Simulation summary

| crystal | space group | system | method | remark | result |
|---|---|---|---|---|---|
| (2×1) Si0.5Ge0.5(100) with one hydrogen atom chemisorbed on each atom of the surface dimers | - | etch step (*GeH)(*Si)2Si(OH) + H2O(g) → (*GeH)(*Si)Si(OH)2 + *SiH (H2O breaking the Si-Si back bond), attack on the 2.36 Å bond of Si, initial distances to O, Si, Si and Ge of 1.66, 2.35, 2.36 and 2.47 Å respectively, 1.22 nm² slab cell | r²SCAN+rVV10 | one random arrangement of the alloy | Si-O distance at the transition state (a bond that the reaction forms) 1.83 Å; Si-H distance at the transition state (a bond that the reaction forms) 2.04 Å; oxygen–hydrogen separation in the transition state for the bond that breaks 1.05 Å; TS bond distance of the Si–Si bond cleaved in the reaction 3.12 Å; TS imag. freq. (lower limit) 242 cm^-1 |
| AlN | - | Zr-for-Al substitution next to a N vacancy (ZrAl–VN), charge state -1, total spin 1/2, point group approx. Cs | DD-PBE0 on HSE06 geometries | - | total spin-up minus spin-down population of the Al atoms 0.42 electrons; total spin-up minus spin-down population of the N atoms 0.23 electrons; total spin-up minus spin-down population of the Zr atoms 0.35 electrons |
| clean Cu2O(111) slab | - | C atom (in C6H16NSi; bonded to H, N and 2 C; one of 2 alike) of reacted SiH3(NiPr2) (split into C6H16NSi (on Cu and O) and H (on Cu)), coverage 0.81 × 10¹⁴ cm⁻² | HSE06 ΔSCF on r²SCAN+rVV10 geometries | its lab check passed, but had no case like this; another termination may be more stable; the surface is metastable, as it has a lower form; includes a rearrangement of the slab; other products may be lower; less sure, as electrons probably drifted into a level that the hole pulls down | C 1s BE (vs. E_vac of the adsorbate-free surface, one-point calibration to experiment) 291.55 eV |
| HfO4Zr | Pc | W-for-Hf substitution next to H at an interstitial site (W_Hf–H_i), spin-polarized, total moment 1 μB at charge state -2 and 0 μB at charge state -3, not the lowest-energy structure but a metastable one at charge state -2 | DD-r²SCAN | such values missed their lab check | vertical emission energy for radiative capture of an electron by the defect in charge state -2 0.10 eV; vertical optical ionization energy, electron to the conduction band, initial charge state -3 2.05 eV |
| AlPt | P213 | freestanding 0.73-nm-thick (100)-oriented thin film, 6 at. layers, each face Al/Pt-term. and cut 0.92 Å above next Al/Pt layer, ordered F(ads) on top face, 4.2 at./nm², T = 300 K, I ∥ higher-conductance in-plane <100> | PBEsol on rescaled r²SCAN geometries | not checked against measurements | ballistic conductance per unit width 3.62 G₀/nm; ballistic electrical conductance divided by cross-section area 0.384 ×10¹⁵ S/m²; area-normalized ballistic conductance relative to bulk 1.84; relative conductivity σ/σ_bulk (constant-τ approximation, same τ for both) 1.80; ballistic conductance normalised by that of the bare film for the same transport direction 0.785 |
| 2H-Se2W | - | N-for-Se substitution next to a Re-for-W substitution (NSe–ReW), 2H polytype, at the measured lattice, charge 0, Cs symmetry, local vibrational mode: the 4th highest of 4, mostly of atoms other than the defect's N, in a phonon gap | r²SCAN | its lab check passed, but had no case like this | harmonic vibrational frequency 167 cm^-1 |
| gas-phase oxygen atom transfer reaction IrCl3 + N2O → IrOCl3 + N2 | - | - | r²SCAN-D4//ωB97X-D3(BJ) | the same calculation in ωB97M-V missed its lab check on transition metals' reaction enthalpies; strong spin-orbit coupling is left out | enthalpy of reaction at 298 K -182.8 kJ mol⁻¹ |
| α-cristobalite SiO2(101) at a single-silanol coverage of 4.9 groups/nm² | - | etch step (*O)SnF3 + H2O(g) → *OH + SnF3(OH)(g) (H2O breaking the last Sn-O back bond; once the site has reacted with 2 HF; Sn in place of the reacting Si atom; the site also has a dative bond to *OH), periodic slab with a lateral area of 1.63 nm² | HSE06-D3(BJ)//r²SCAN+rVV10 | not checked against measurements; a better way to the gas may need less; other bonds change too | E_des of the gaseous product 1.68 eV |
| BN | F-43m | Zn on B's site, charge 0, spin 1/2, about C3v symmetry, nucleus: N with 3 B at 1.50 to 1.53 Å and 1 Zn at 1.81 Å, 2.96 Å from the atom with the most spin, mean of 3 alike | HSE06 | - | ¹⁴N HFC principal value Aii (lowest in magnitude) -1.67 MHz; intermediate-magnitude principal value of the ¹⁴N hyperfine tensor -1.74 MHz; ¹⁴N HFC tensor principal value of greatest magnitude 7.51 MHz; core contribution to A_iso(¹⁴N) -2.93 MHz |
| reaction Cu(P(CH3)3)(Cp)* → Cu(cyclo[CCHCHCHCH])(P(CH3)3)* + H* on Cu(111) | - | - | harmonic transition-state theory on optB88-vdW//rev-vdW-DF2 | the same calculation in rev-vdW-DF2 missed its lab check on barriers; an adsorbate's ring lies on the surface, and has nearly left its metal | log10 kb (s⁻¹ per site, unit coverages) at 300 °C 2.6 |
| N5Ta4 | I4/m | Ti solute, chemical-potential range limited by precipitation of the pure elements or by vacancies forming spontaneously, without other compounds as competing phases | PBEsol on r²SCAN geometries | not checked against measurements | Q_int (equilibrium, Ta-rich, from the most stable site) 5.43 eV; Q_int (equilibrium, N-rich, from the most stable site) 8.06 eV |
| adsorbed Si2H6 on the silicon-terminated (10-12) surface of NbSi2 already bearing 3.9 N(CH3)2 per square nanometer | - | simulation cell of 1.53 nm² in the surface plane | rev-vdW-DF2 | this method missed its lab check on clean surfaces; the layer rearranges into a higher form than its reference, and a lower one may exist; an adsorbed state may be short-lived | surface binding energy of the adsorbate, Eb (negative if bound) -0.33 eV |
| Al(111) (clean) | - | band of the symmetric Ru-C stretch of CH bonded to two C and Ru (one mode per cell) at the reacting site after the step RuCp2 → Ru(C5H5)* + C5H5*, lateral cell size 1.1 nm² | r²SCAN+rVV10 | such values missed their lab check in r2SCAN+rVV10; the product may have lower forms | harmonic frequency 315 cm^-1; harmonic freq. (deuterated, H → D) 305 cm^-1 |
| polar orthorhombic (Pca21) ZrO2 with Be on 3.12% of the cation sites and compensating vacancies on 1.56% of the O sites | - | (001) film, εxx = εyy = 0%, single SQS cell (Zr31BeO63), lowest unconstrained switching pathway found, 32 f.u. switched | HSE06 on r²SCAN+rVV10 geometries | not checked against measurements | transition-state energy for polarization switching, relative to the initial polar state 16.2 meV per formula unit |
| B monomer on W(100) | - | - | transition-state theory on RPBE with r²SCAN+rVV10's prefactor | the same calculation in r2SCAN+rVV10 missed its lab check on barriers; the prefactor is assumed, and may be tenfold off | hopping rate per path in the second easiest direction at 25 °C 5.1e-22 s⁻¹; hopping rate per path in the second easiest direction at 100 °C 4.3e-15 s⁻¹; hopping rate per path in the second easiest direction at 250 °C 3.5e-07 s⁻¹; hopping rate per path in the second easiest direction at 400 °C 0.0084 s⁻¹ |
| gaseous MgCp(OtBu) | - | name: (tert-butoxo)(cyclopentadienyl)magnesium | binary-encounter-Bethe (BEB) theory on Hartree-Fock orbitals with an ωB97M-V threshold | this method missed its lab check | maximum of the total ionization cross section σ_ion(E) for electron collisions 25.9 Å² |
| zinc-blende AlP | F-43m | Gd on Al's site | HSE06 | - | dNN(Gd–P) at q = +2 2.73 Å; off-center distance of the Gd dopant, charge state +2 0.94 Å; dNN(Gd–P) at q = +1 2.66 Å; off-center distance of the Gd dopant, charge state +1 0.61 Å; dNN(Gd–P) at q = 0 2.62 Å; off-center distance of the Gd dopant, charge state 0 0.18 Å |
| second intermediate (Int2) for OH⁻ attack on Si(OH)2F-GeH3 (a cluster representing SiGe) leading to Si–Ge bond rupture in water | - | 3 further explicit waters, etchant at 1 mol/L, associative path; at this point: with the bond broken and a new group on the center | ωB97M-V/SMD//B3LYP-D4 | - | q_IAO(central Si) 1.99 e; intrinsic atomic orbital (IAO) charge of the departing germanium -0.36 e |
| bare (0001) β-Si3N4 | - | surface Si atom (bonded to 3 N, and to As of the adsorbate; 0.3 Å below the adsorbate-free surface's top heavy atom) beside intact adsorbed AsH3, coverage 0.67 × 10¹⁴ cm⁻² | PBEsol ΔSCF on r²SCAN+rVV10 geometries | its lab check passed, but had no case like this; the surface is metastable, as it has a lower form; at best metastable, as a reacted form is lower | Si 2p3/2 BE (vs. E_vac of the adsorbate-free surface, one-point calibration to experiment) 106.72 eV; Si 2p3/2 chemical shift referenced to the substrate's own Si 2p3/2 line -0.01 eV |
| 4H-CSi | - | Cl-for-C substitution next to a N-for-C substitution (ClC–NC), 4H polytype, charge -1, spin 1/2, on the hexagonal site of C and the hexagonal site of C, about C1 symmetry, nucleus: Si with 4 C at 1.88 to 1.89 Å, 2.68 Å from the atom with the most spin | DD-PBE0 on HSE06 geometries | - | site spin magnetisation (Voronoi-cell integration) 0.060 electrons |
| gas-phase abstraction W((CH3)3CN)2(N(CH3)2)2 + H → W(CH3C(CH2)(CH3)N)((CH3)3CN)(N(CH3)2)2 + H2 | - | - | ωB97X-D3(BJ) | - | length of the reacting C–H bond in the first reactant 1.10 Å; C–H Mayer bond order in the first reactant (reacting bond) 0.96; Hirshfeld atomic charge on tungsten in reactant 1 0.65 e; Hirshfeld charge of the reaction-site C atom in the first reactant -0.12 e |
| (CH3)3CNH2(ad) on a Mo(110) slab preloaded with 2.3 acac ligands per nm² | - | 1.75 nm² cell, acac: acetylacetonate | optB88-vdW//rev-vdW-DF2 | the same calculation in rev-vdW-DF2 missed its lab check on clean surfaces; the layer has a lower arrangement that the search missed | surface binding energy of the adsorbate, Eb (negative if bound) -1.00 eV |
| SiH2I on Co/Si-terminated CoSi(100) with 4.3 preadsorbed PF3 per nm² | - | simulation cell of 1.17 nm² in the surface plane | rev-vdW-DF2 | - | sum of net atomic Bader charges over the adsorbate 0.11 e; adsorbate-induced work function change 0.19 eV; maximum harmonic vibrational wavenumber of the adsorbate 2163 cm^-1 |
| PtF6 + B → PtF5 + BF reaction with all species adsorbed on Pt(111) | - | - | harmonic transition-state theory on RPBE//rev-vdW-DF2 | - | log10 of the forward rate constant in s⁻¹ at 200 °C, per site at unit coverages 9.0; log10 of the forward rate constant in s⁻¹ at 300 °C, per site at unit coverages 9.6; log10 of the forward rate constant in s⁻¹ at 400 °C, per site at unit coverages 10.1; log10 kb (s⁻¹ per site, unit coverages) at 300 °C -15.6 |
| V_O + H near the Al2O3/GaN(0001) interface | - | depth 1.1 Å in a-Al2O3 from interface 1 with the Ga face (0001) of GaN | r²SCAN | one site in one model; one charge is only metastable; the passivant doesn't stay bonded at the defect; includes a wider rearrangement of the stack; the same calculation in HSE06 missed its lab check | (+2/+1) charge transition level above the VBM of GaN -0.35 eV |
| wurtzite Zn0.67Mg0.33O with Ti on 4.17% of the cation sites and compensating vacancies on 4.17% of the cation sites | - | stress-free, one quasi-random Zn28Mg16Ti2O48 cell | r²SCAN+rVV10 | - | cell volume per cation 23.15 Å^3; axial ratio 1.517; ⟨u⟩ 0.4084 |
| amorphous In-Ga oxide (In:Ga = 1:2) | - | O atom (neighbours Ga at 1.87 Å (which has 5 O), Ga at 2.10 Å (5 O), In at 2.14 Å (6 O), In at 2.26 Å (5 O); 2.49 Å from the defect) at an O vacancy with one H 2.3 Å away (charge -1; as H on metal; the missing O was bonded to 1 In and 3 Ga; the metals nearest to the vacant site are Ga at 1.6 Å, Ga at 1.7 Å, Ga at 2.3 Å, In at 2.7 Å and Ga at 3.3 Å) | r²SCAN | such values missed their lab check; a learned potential made the glass; metals trap two of the electrons, and in HSE06 such forms are almost never as stable as charge +1 | ¹⁷O C_Q -2.53 MHz; quadrupolar asymmetry parameter ηQ 0.14 |
| Al-substituted m-phase Hf0.25Zr0.75O2 (P21/c) with an Al cation fraction of 12.5% and a compensating O-vacancy fraction of 3.12% | - | zero pressure, one Zr21Hf7Al4O62 SQS | r²SCAN | not checked against measurements | shortest cell edge in the pseudocubic setting 5.066 Å; median of the three pseudocubic lattice parameters 5.181 Å; longest edge of the pseudocubic cell 5.249 Å |
| Ca-Si co-doped wurtzite Al0.75Sc0.25N with 4.17% Ca and 4.17% Si on the cation sites | - | σ = 0, Al32Sc12Si2Ca2N48 SQS (one configuration), lowest path found for P reversal of 48 f.u., no constraint on the path | HSE06 on r²SCAN+rVV10 geometries | not checked against measurements | transition-state energy for polarization switching, relative to the initial polar state 72.9 meV per formula unit |
| TaN | Fm-3m | free-standing 1.91 nm thick (111) film, 15 atomic layers, both faces Ta-terminated, 300 K, current along [10-1] | PBEsol + non-self-consistent spin-orbit coupling on rescaled r²SCAN geometries | not checked against measurements | ballistic conductance per unit width 22.1 G₀/nm; ballistic electrical conductance divided by cross-section area 0.902 ×10¹⁵ S/m²; area-normalized ballistic conductance relative to bulk 0.573; relative conductivity σ/σ_bulk (constant-τ approximation, same τ for both) 0.371 |
| gaseous GaH2(OtBu) | - | name: (tert-butoxo)dihydridogallium | binary-encounter-Bethe (BEB) theory on G0W0 levels//ωB97X-D3(BJ) | not checked against measurements | electron-impact total ionization cross section (TICS) at 12 eV 0.391 Å²; electron-impact total ionization cross section (TICS) at 15 eV 1.99 Å²; electron-impact total ionization cross section (TICS) at 20 eV 5.86 Å²; electron-impact total ionization cross section (TICS) at 30 eV 11.4 Å²; electron-impact total ionization cross section (TICS) at 50 eV 16.0 Å²; electron-impact total ionization cross section (TICS) at 70 eV 17.1 Å² |
| RuAl growth by thermal ALD on the aluminum-terminated (100) surface of RuAl with Ru(CO)5 as the first precursor and AlH3(N(CH3)3) as the second | - | doses: 10 Pa for 2 s then 100 Pa for 10 s, with 5 s purges | a mean-field microkinetic model on r²SCAN+rVV10//rev-vdW-DF2 (worse than guessing on published processes) | this model missed its lab check; growth from the precursor alone may be false; the model has no sink for the precursor's carbon, so any that stays limits growth; some by-products' volatility is assumed; the cycles deposit an excess of the co-reactant's metal, with solid Al2O3 favoured; the co-reactant alone keeps depositing its own metal | net Ru loading per cycle at T = 400 °C 0.0051 atoms/nm² |